First-principles data

| Compound | System | Theory | Remark | Base-10 logarithm of the equilibrium fractional coverage of the intact adsorbate at 250 °C, without reactions |
|---|---|---|---|---|
| amorphous SiO2 surface with an OH density of 4.1 nm⁻² | tetrakis(dimethylamido)titanium adsorbed on a full inhibitor layer of bis(dimethylamino)dimethylsilane (bound by SiMe2(NMe2)2 + H* → SiC4H12N* + C2H7N; 2.1 per nm²), less one molecule per cell,, 1.45 nm² slab cell, gas phase at 10 Pa | transition-state theory on rev-vdW-DF2//r2SCAN+rVV10 | not checked against measurements; one patch of a glass that a learned potential made; the reference layer relaxed to a lower form; the slab has a lower form; with estimated vibrations | -9.5 |